Crystal; Functional; Remark; ΔE_el for the reaction [eV]; Thermodynamic driving force as ΔG of reaction at 200 °C, each gas at 1 bar [eV]; Thermodynamic driving force as ΔG of reaction at 300 °C, each gas at 1 bar [eV]; Thermodynamic driving force as ΔG of reaction at 400 °C, each gas at 1 bar [eV]
the reaction CoCp(CO)2(g) + 5 O2(g) → Co(s) + 5 CO2(g) + 2 CO(g) + 5/2 H2(g); rev-vdW-DF2; this method missed its lab check, putting depositions too far uphill; -18.58; -20.96; -21.38; -21.80